Calculated properties

r²SCAN predicts that CoSr4N3 (C2/m) has a ρ of 4.32 g/cm³, an energy relative to competing phases of 78 meV atom⁻¹, a cohesive energy of 3.89 eV/atom and a Fermi-level density of states of 0.19 per eV per atom.